Computed values

Task: estimate the r2SCAN result for SnSe2 (tin(IV) selenide) [P63/mmc] (remark: doubtful: it includes the strain energy of another functional's geometry).
Answer: energy difference ΔE with respect to the octahedral 1T phase 282.2 meV atom⁻¹

Q: What does LDA (VWN) give for HfS2 (hafnium disulphide) [Fd-3m] (remark: doubtful: it includes the strain energy of another functional's geometry)?
A: The energy difference ΔE with respect to the octahedral 1T phase is 10.97 meV atom⁻¹.